Computed values

We ran r2SCAN+rVV10, with independent particles on La5B2N6 (C2/m, No. 12) and found that its film extinction coefficient at 365 nm is 0.82 and its film refractive index at 365 nm is 2.78.